Task: estimate the r2SCAN+rVV10+SOC result for ZrSnPtS₆ (P3m1).
Answer: formation energy per atom -0.99 eV atom⁻¹

Task: estimate the MACE-MPA-0 (machine-learned potential) result for ScTaAg₈ (P4/m).
Answer: formation energy per atom 0.08 eV atom⁻¹

Q: What does SevenNet-0 (machine-learned potential) give for Ni₃Ag (Pm3̄m)?
A: The formation energy per atom is 0.23 eV atom⁻¹.

Task: estimate the rVV10 result for I₄Br₃F (Imm2).
Answer: formation energy per atom -0.65 eV atom⁻¹

Task: estimate the GGA-PBEsol result for NaBa₂CsCl₆ (R3).
Answer: formation energy per atom -2.29 eV atom⁻¹

Task: estimate the OFR2 result for In₂Ga₅N₄As₃ (Cm).
Answer: formation energy per atom -0.23 eV atom⁻¹

Task: estimate the rSCAN result for LuGa₃Al₂P₆ (P3m1).
Answer: formation energy per atom -0.66 eV atom⁻¹

Task: estimate the DFT-LDA result for H₃OBr (R3m) (remark: doubtful: it relaxed to a cell whose proportions differ from the given one's by over 8%).
Answer: formation energy per atom -1.08 eV atom⁻¹

Task: estimate the r²SCAN result for Be₃Zn₂Se₅ (R3m).
Answer: formation energy per atom -0.86 eV atom⁻¹

Q: What does GGA-PBEsol give for Cu₄AlSn (F4̄3m)?
A: The formation energy per atom is -0.05 eV atom⁻¹.

Task: estimate the RPA@r2SCAN result for LiClF₂ (C2/m) (remark: doubtful: it includes the strain energy of another functional's geometry).
Answer: formation energy per atom -1.67 eV atom⁻¹

Q: What does rVV10 give for NbPt₃S₈ (P3̄m1)?
A: The formation energy per atom is -0.54 eV atom⁻¹.

Task: estimate the PBEsol+D3(BJ) result for SrHg₂Sn₂ (I4/mmm) (remark: doubtful: it includes the strain energy of another functional's geometry).
Answer: formation energy per atom -0.41 eV atom⁻¹

Q: What does SG4 give for WAu3 (Pmmm)?
A: The formation energy per atom is 0.31 eV atom⁻¹.

Q: What does GGA-PBEsol give for B₅P₂AsSb₂ (C2)?
A: The formation energy per atom is 0.01 eV atom⁻¹.

Q: What does SevenNet-0 (machine-learned potential) give for NiCu₂ (C2/m)?
A: The formation energy per atom is 0.03 eV atom⁻¹.